DFT results

decomposition of adsorbed CHC to adsorbed CH and adsorbed atomic carbon on Al-terminated NiAl(100); rev-vdW-DF2 (remark: not checked against measurements); ΔE_r (each adsorbed species calculated separately): -0.74 eV
SrF2 bulk phase (Fm-3m), etch reaction SrF2(s) + 2 HNMe2(g) → Sr(NMe2)2(g) + 2 HF(g); rev-vdW-DF2//r2SCAN+rVV10 (remark: only r2SCAN+rVV10 has a lab check's verdict); overall reaction energy per removed atom: 7.50 eV
TiSi (Pnma), I trapped at a vacancy of Ti, I next to 6 Si and 4 Ti, host Si displaced off the lattice sites, including the vacancy's formation, I taken from I2 gas, removed Ti referred to the pure element; PBEsol on rescaled r2SCAN geometries (remark: not checked against measurements); heat of solution without zero-point correction: 5.44 eV; solution energy E_sol with r²SCAN ZPE: 5.47 eV
second transition state in the aqueous cleavage of the Si-Sb bond of SiF3-SbH2 (a cluster model of antimony-doped silicon) by F⁻, 3 further explicit waters, etchant at 1 mol/L, associative path; at this point: Si-O forms; ωB97M-V/SMD//B3LYP-D4; Wiberg bond order between the central Si and the leaving Sb: 0.86; IAO atomic charge at the Si centre: 1.69 e; charge of the departing Sb atom in the intrinsic atomic orbital basis: 0.04 e; Wiberg bond order of the Si–O bond being formed: 0.09
wurtzite BeO (P63mc), La on Be's site, charge +1; r²SCAN; interatomic separation r(La-O) for the 4 O atoms closest to La: 2.14 angstrom; k_stretch(La–O) for the 4 nearest O atoms: 14.5 eV/Å²
hydroxylated anatase TiO2(001), with 4.7 terminal OH per nm², surface O atom (bonded to 2 Ti, and to Si of the adsorbate; 0.7 Å below the adsorbate-free surface's top heavy atom) beside intact adsorbed SiHCl3, coverage 0.78 per nm²; HSE06 ΔSCF on r2SCAN+rVV10 geometries (remark: its lab check passed, but had no case like this; the real surface's full reconstruction is left out); O 1s binding energy (referenced to the vacuum level of the adsorbate-free surface, calibrated to one measured line): 536.94 eV; O 1s binding energy shift relative to the substrate peak: 1.18 eV
Cl segregated to the coincidence interface between Ru(0001) and N-terminated TaN(0001) in the WC structure, Γ = 1/1.01 atoms/nm², 16:13 interface supercell, twisted by 13.9°, TaN lattice strained 2.2% and 2.2%; RPBE (remark: the same calculation in r2SCAN missed its lab check; an idealized interface, with no sites tried inside the TaN; the fracture surfaces are metastable); Δ(2γ_int) per solute atom in the Rice-Wang model, solute on the TaN fracture surface (negative = embrittling): -5.18 eV
amorphous In-Ga-Zn-O (In:Ga:Zn = 3:1:1), In atom (bonded to 5 O; 3.74 Å from the defect) at an O vacancy with one H 4.0 Å away (charge -1; as H on metal; the missing O was bonded to 2 In and 2 Zn; the metals nearest to the vacant site are Ga at 1.6 Å, In at 1.6 Å, Zn at 2.1 Å, Ga at 3.2 Å and Zn at 3.4 Å); HSE06 on r2SCAN geometries (remark: such values missed their lab check, which had only other elements; a learned potential made the glass; it may ionize in a larger cell; metals trap two of the electrons, and in HSE06 such forms are almost never as stable as charge +1); ¹¹⁵In NQCC (C_Q): 332 MHz
BaTiO3 (perovskite, 8 f.u. cell, 1 Zn in place of Ba), space group P4mm, zero stress, pseudocubic axes with a ≤ b ≤ c; r2SCAN+rVV10 (remark: not checked against measurements); unit cell parameter a: 3.943 angstrom; b-axis lattice constant: 3.943 angstrom; c lattice parameter: 4.137 angstrom; volume per formula unit: 64.33 Å3; average M–X–M angle between connected octahedra: 170.9 degrees
clean TiN(100) slab, band of the symmetric Si-C stretch of CH3 bonded to Si (one mode per cell) at the reacting site after the step SiMe3Cl → SiMe3* + Cl*, A_cell = 1.2 nm²; GGA-PBEsol (remark: not checked against measurements; the product may have lower forms); IR intensity per cell from the dynamic dipole normal to the surface: 0.0 km/mol
gaseous La(iPr-fmd)3, name: tris(N,N'-diisopropylformamidinato)lanthanum; ωB97M-V//ωB97X-D3(BJ); cation relaxation energy (E_relaxed − E_neutral geometry): -0.43 eV
SiHCl3* → SiHCl2* + Cl* step on Co/Si-terminated CoSi(100) carrying 2.6 preadsorbed acetylacetonate (acac) ligands per nm², 1.56 nm² cell, acac: acetylacetonate; harmonic transition-state theory on optB88-vdW//rev-vdW-DF2 (remark: the same calculation in rev-vdW-DF2 missed its lab check on clean surfaces' barriers; a lower path may have been missed; DFT didn't follow the whole path); log₁₀ of the forward rate constant k_f (s⁻¹) at 200 °C: -0.1; log₁₀ of the forward rate constant k_f (s⁻¹) at 300 °C: 1.9; log₁₀ of the forward rate constant k_f (s⁻¹) at 400 °C: 3.3; log₁₀(k_−1/s⁻¹), reverse step, per site with θ = 1 for each reacting adsorbate, T = 300 °C: -4.5; log10 of the unblocked reaction probability per gas-surface encounter at 300 °C (no blocking by the layer): -8.4
Si_Ga-doped α-Ga2O3 (R-3c) at 6.25% Ga-site occupancy (2.6×10^21 cm^-3), neutral dopants in a periodic supercell, undoped r2SCAN lattice parameters, without SOC; HSE06 on r2SCAN geometries (remark: not checked against measurements); rms electron–impurity matrix element times supercell volume at momentum transfer 0.86 Å⁻¹, 1.91 eV from the band edge: 27 eV Å³
BeTe (F-43m), in shear on (111) along [-1-12], other stresses relaxed; r²SCAN (remark: not checked against measurements); engineering shear strain at peak shear stress: 29.8 %
Mo (Im-3m, No. 229), Cu_Mo-N_i pair, 108-site cell, d_pair = 3.52 Å, 2 host neighbors in common, CN(N–Mo) = 6; RPBE on rescaled r2SCAN geometries (remark: not checked against measurements; the interaction reaches far, so further shells and periodic images may matter); binding energy (positive for attraction): 0.217 eV
otherwise clean Si(001)-2×1 whose top layer is Ge, band of the twist of SiH2 bonded to two Ge (one mode per cell) at the reacting site before the step SiH2* → SiH* + H* (bridging neighbouring atoms of two dimers in one row (Ge and Ge)), A_cell = 2.4 nm²; r2SCAN+rVV10 (remark: not checked against measurements); IR intensity per cell from the dynamic dipole normal to the surface: 0.0 km/mol
β-N4Si3, Pd on the Si site, charge -2, spin 1, about Cs symmetry, nucleus: Si with 4 N at 1.64 to 1.77 Å, 2.95 Å from the atom with the most spin, mean of 2 alike; PBEsol on HSE06 geometries; N↑ − N↓ in the atom's Voronoi cell: 0.015 electrons
α-cristobalite SiO2(101) with 4.9 single silanols per nm², band of the Si-O stretch of OH bonded to Si (mixed with the motion of the slab's own bonds; the higher in wavenumber of 2 such; 2 modes per cell) at the reacting site after the step Ru(chd)(CO)3 → Ru(chd)(CO)2* + CO (chd = 1,3-cyclohexadiene), 1.6 nm² cell; r2SCAN+rVV10 (remark: such values missed their lab check in r2SCAN+rVV10; the product may have lower forms); harmonic wavenumber of the lowest mode in the band: 965 cm⁻¹; position of the band's highest-lying mode in the harmonic approximation: 969 cm⁻¹
all-amorphous Al2O3-on-InGaZnO4 stack, Ga atom (bonded to 4 O at 1.82 to 1.90 Å; 3.4 Å from the defect's centre; 1.2 Å into the amorphous InGaZnO4 from the interface) at an O vacancy with added H (charge +3; 0.4 Å into the amorphous InGaZnO4 from the interface) in a stack; PBEsol ΔSCF on HSE06 geometries (remark: atoms' shifts narrowly missed their lab check; one small model of the interface; includes a wider rearrangement of the stack; an unsure alignment; atoms move off their sites; the passivant doesn't stay bonded at the defect); Ga 2p core-level shift with respect to the mean binding energy in the interior of a-InGaZnO4 without the defect: 0.93 eV; Ga 2p core-level shift in the initial-state approximation, relative to the average for atoms inside the amorphous InGaZnO4 in the absence of the defect: 0.90 eV; final-state relaxation component of the gallium 2p photoemission shift from the average line inside the amorphous InGaZnO4 before the defect is introduced: 0.03 eV
Hf(NH2)Br2 adsorbed on Hf/N-terminated HfN(100); rev-vdW-DF2; sum of net atomic Bader charges over the adsorbate: -0.54 e; ΔWF on adsorption, 1.03 nm² per adsorbate: 0.48 eV; highest harmonic vibrational frequency of the adsorbate: 3411 cm⁻¹
amorphous In-Ga-Zn-O (In:Ga:Zn = 4:1:1), O atom (bonded to 2 In and 2 Zn; 3.90 Å from the defect) at an O vacancy holding one H (charge -1; as H on metal; the missing O was bonded to 1 In and 2 Ga; nearest metals Ga at 1.6 Å, In at 1.7 Å, Ga at 2.1 Å, In at 3.5 Å and In at 3.6 Å); r²SCAN (remark: such values missed their lab check; a learned potential made the glass; it may ionize in a larger cell; metals trap two of the electrons, and in HSE06 such forms are almost never as stable as charge +1; the sign means little, as η is near 1); electric quadrupole coupling constant C_Q of the O-17 nucleus: 1.35 MHz; asymmetry η_Q of the quadrupole coupling tensor: 0.95
added La atom in a-Ta75Si25, relaxed from the largest voids, site-averaged; r²SCAN (remark: this method missed its lab check; a learned potential made the glass; other atoms move most in some hops; single hops understate the barrier to diffusion); smallest single-jump activation barrier: 2.27 eV; transition-state solution energy for the easiest hop, relative to bulk lanthanum: 5.49 eV
zinc-blende AlAs (F-43m), C on As's site next to a vacancy of As, charge +2, Cs symmetry, local vibrational mode: the 5th highest of 8, mostly of atoms other than the defect's C, in a phonon gap; r²SCAN (remark: the structure may be metastable in r2SCAN); kinetic energy distribution (KED) fraction for the more strongly contributing of 2 Al atoms located 2.03 Å from the defect C: 0.27; mode kinetic energy fraction on Al at 2.03 Å from the defect C atom (lower value of 2 such neighbors): 0.26; normalized kinetic energy distribution (KED) weight in the mode for a neighboring Al atom 2.04 Å away from the defect's C: 0.09; normalized kinetic energy distribution (KED) weight in the mode for a neighboring Al atom 1.95 Å away from the defect's C: 0.04; fractional contribution to the mode kinetic energy from an As atom in the neighbourhood of the defect: 0.03
the reaction Ru(CH2CHCHCH2)(PhEt)* → Ru(CH2CHCHCH)(PhEt)* + H* on Ru(0001), PhEt: ethylbenzene; harmonic transition-state theory on rev-vdW-DF2 (remark: this method missed its lab check on barriers); log₁₀(k_−1/s⁻¹), reverse step, per site with θ = 1 for each reacting adsorbate, T = 300 °C: 3.1